Computed values

We ran GFN1-xTB (tight binding) on AlB$_{5}$N$_{6}$ (R3) (+2% strain along the [0001] axis, no transverse cell relaxation) and found that its calculated band gap is 5.05 eV.
When ordered WSe$_{0.25}$S$_{1.75}$ (Cm) (under biaxial strain of -1% in the (100) plane) is calculated with PET-OMat-S+D3(BJ) (machine-learned potential), the volume is 17.7 Å³ per atom.
We ran DFT (LDA) on ordered W$_{0.5}$Mo$_{0.5}$STe (P3m1) (under biaxial strain of -0.75% in the (0001) plane) (remark: doubtful: the gap is so narrow that the bands may be crossed or inverted) and found that its calculated band gap is 0.05 eV.
We ran DFT-PBEsol on orthorhombic PtSi (3 GPa) and found that its density of states within about 0.2 eV of the Fermi level is 0.229 states/eV per atom.
We ran PET-OMat-S (machine-learned potential) on rocksalt CTa (Fm$\bar{3}$m) (under biaxial strain of -3% in the (001) plane) and found that its energy relative to the unstrained cell is 53.62 meV/atom and its mean in-plane stress, positive in tension is -27.66 GPa.
When ordered AgCl$_{0.25}$I$_{0.75}$ (P3m1) is calculated with DFT (LDA), the hole mass (harmonic mean over directions) is 0.567 m_e.
We ran DFT-PBEsol on ferroselite (FeSe$_{2}$) (+2.4% strain along the [010] axis, no transverse cell relaxation) (remark: doubtful) and found that its energy relative to the unstrained cell is 8.694 meV/atom and its uniaxial stress, positive in tension is 7.225 GPa.
When InSc3O6 (Cm) is calculated with SevenNet-l3i5 (machine-learned potential), the bulk modulus is 143 GPa.
We ran DFT-PBEsol on Fe$_{3}$Ni$_{5}$Zn$_{2}$ (P4/mmm) and found that its density of states within about 0.2 eV of the Fermi level is 0.605 states/eV per atom, its spin polarisation near the Fermi level is -36.85 % and its largest spin moment on one atom is 2.695 μB.
When Ge$_{3}$N$_{8}$Si$_{2}$Zr (C2) (under biaxial strain of -1.5% in the (001) plane) is calculated with DFT-PBEsol, the longest distance from Zr to its first shell of neighbours is 2.044 Å and the strain normal to the (001) plane is 0.875 %.
When HfTiZr2O8 (P-1) (+3% biaxial strain in the (001) plane) is calculated with DFT-PBEsol, the energy relative to the unstrained cell is 21.17 meV/atom and the mean in-plane stress, positive in tension is 9.308 GPa.
When NiSe (P6$_{3}$mc) is calculated with PET-OMAD-S (machine-learned potential) (remark: without LO-TO splitting), the top optical phonon is 280 cm⁻¹.
We ran SevenNet-0 (machine-learned potential) on Nb3W3C2N4 (Cm) and found that its bulk modulus is 213 GPa.
When AlMn$_{2}$Sb (P2$_{1}$) (under biaxial strain of -0.8% in the (100) plane) is calculated with DFT-PBE, the volume is 15.1 Å³ per atom.
When Cd3AlGaSnO8 (Cm) (+1% biaxial strain in the (010) plane) is calculated with HSE06@PBE, the calculated smallest direct gap is 2.038 eV.
When Co2Ni2Cu (R3m) (+0.75% biaxial strain in the (0001) plane) is calculated with DFT (LDA) (remark: doubtful), the strain normal to the (0001) plane is -0.457 %.